Formula & Symmetry & Method & Rigidity modulus [GPa] & Young's modulus (Y) [GPa] & Poisson's ratio (μ) & Volumetric mass density [g/cm^3] & Bulk modulus [GPa] & Universal anisotropic index \\
\hline
Cs2CrCl5·4H2O & C2/c & r²SCAN+U & 8.1 & 20.4 & 0.27 & 2.59 & 14.1 & 0.42 \\